According to r²SCAN, the (100) facet of Ni₅Ga₂Si [#139] (thickness t = 3.6 Å) has a γ_surf of 1.8 J/m².

At the HISS level, NbCo₂Te₃ [#11] shows a maximum local spin moment of 1.908 μB.

At the mBEEF level, the (110) surface of WMoAl2 [P4mm] (9.1 Å film) shows a computed energy gap of 0.0 eV.

According to LDA, Zr₆C₅ [#12] has a mean density of states in a window of roughly ±0.4 eV centred on EF of 0.303 states/eV per atom.

At the r²SCAN level, TaW3S7Se [Cm] shows a mean density of states in a window of roughly ±0.4 eV centred on EF of 0.247 states/eV per atom.

At the WC level, Mn₅ZnGa₄ [#123] shows a mean density of states in a window of roughly ±0.4 eV centred on EF of 0.568 states/eV per atom, a spin polarization around the Fermi energy of -29.06 % and a maximum local spin moment of 2.480 μB.

At the PBEsol+D3 level, the (010) facet of Ag₂S₃ [#43] (thickness t = 12.3 Å) (remark: doubtful: it includes the strain energy of another functional's geometry) shows a γ_surf of 0.4 J/m².

According to GAM, the In_Mg× defect (site 1 of 2) in BaMg₄In₈ [#12] (26-atom host supercell) has a mean density of states in a window of roughly ±0.4 eV centred on EF of 0.414 states/eV per atom.

According to r2SCAN+D4, Se substituting for Te in CuAlSTe [Cc] (1 in 10) has a substitutional energy of -0.7 eV.

According to r²SCAN, the (001) facet of V₃W [#63] (thickness t = 8.5 Å) has a γ_surf of 2.9 J/m².

At the r²SCAN level, CsKS [#62] shows an optical absorption threshold at 10 per micron of 3.910 eV, an optical reflectance for 589 nm light of 11.49 %, a real part of the complex refractive index at 589 nm of 2.026, an optical extinction coefficient at a wavelength of 589 nm of 0.000, a real part of the complex refractive index at 193 nm of 1.528 and an optical extinction coefficient at a wavelength of 193 nm of 1.120.

According to MS1, 1T-PtSe₂ has a mean density of states in a window of roughly ±0.4 eV centred on EF of 0.257 states/eV per atom.

According to mBEEF, Bi2InS4Cl [C2/m] has a computed energy gap of 2.1 eV.

According to HLE17, a film with its surfaces parallel to the (100) planes of Mg₆AuGa (~7 Å thick ({110} of the parent tetragonal lattice), outermost Mg replaced by Cd) has a computed energy gap of 0.0 eV.

According to HSE, the (100) facet of Hf₄TiC₅ [#87] (thickness t = 14.4 Å) (remark: doubtful: it includes the strain energy of another functional's geometry) has a γ_surf of 2.6 J/m².

According to SevenNet-0+D3(BJ) (machine-learned potential), CsSbF₄ [#5] has a lowest zone-centre optic mode frequency (negative when imaginary) of 52.13 1/cm.

According to r²SCAN, a two-dimensional crystal of CuB₂C₈N₈ has a maximum local spin moment of 0.755 μB.

At the MACE-MPA-0 (machine-learned potential) level, the Hᵢ× defect in AgIn₄AlSe₈ [#111] (supercell size: 28 atoms, reference: pure elements) shows an E_form of 0.0 eV.

According to GGA-PBEsol, the (100) facet of AlB₂PAs₂ [#44] (thickness t = 5.3 Å) (remark: doubtful) has a workfunction of 5.3 eV.

At the r²SCAN level, Ta₄CdRh₁₁ [#123] (intermediate pair) shows a mean density of states in a window of roughly ±0.4 eV centred on EF of 0.568 states/eV per atom.

According to vdW-DF3-opt1, RbVN₂ [#227] has a Voigt–Reuss–Hill shear modulus of 37.52 GPa, a Young's modulus (Voigt–Reuss–Hill average) of 101.4 GPa, a C11 of 143.7 GPa and a C12 of 97.87 GPa.

According to r2SCAN+SOC, a neutral B interstitial in Ti2Hf2MoC5 [R-3m] (40-atom cell, from the pure elements) (remark: doubtful: it includes the strain energy of another functional's geometry) has an E_form of 2.5 eV.

At the GGA-PBEsol level, the (100) facet of ScIn₄N₅ [#87] (thickness t = 3.6 Å) (remark: doubtful) shows a workfunction of 4.5 eV.

At the r2SCAN+rVV10 level, the (100) facet of LaRuCoB₂ [#119] (thickness t = 5.6 Å) shows a γ_surf of 2.6 J/m².

At the AM05 level, WC-type RuB shows a mean density of states in a window of roughly ±0.4 eV centred on EF of 0.308 states/eV per atom.

At the r²SCAN level, a neutral Sb-on-In antisite in InGa3Sb4 [Pm] (32-atom cell, from the pure elements) (remark: doubtful) shows an E_form of 1.6 eV.

According to GGA-PBEsol, a neutral Rh vacancy in WRh2Al [P4/mmm] (32-atom cell) has a mean density of states in a window of roughly ±0.4 eV centred on EF of 0.424 states/eV per atom.

At the HSE level, the (100) surface of ZrFeNiSi2 [I-4m2] (7.4 Å film) shows a mean density of states in a window of roughly ±0.2 eV centred on EF of 0.573 states/eV per atom.

At the r²SCAN level, the (010) facet of Sc₂V₂O₇ [#12] (thickness t = 4.4 Å) shows a γ_surf of 1.5 J/m².

According to r2SCAN+SOC, the v_Ge× defect in Cu₉Zn₂Ge [#123] (supercell size: 48 atoms, reference: pure elements) (remark: doubtful: it includes the strain energy of another functional's geometry) has an E_form of 0.9 eV.

At the r2SCAN+SOC level, the Cr_Ge defect in GeS₂ [#137] (1 out of 8) shows a total magnetic moment per cell of 1.989 μB, a maximum local spin moment of 2.070 μB and a max. abs. orbital moment on a single atom of 0.023 μB.

According to GGA-PBEsol, the v_Au× defect (4-fold site) in LaAu₂Ge₂ [#129] (supercell size: 30 atoms, reference: pure elements) has an E_form of 1.2 eV.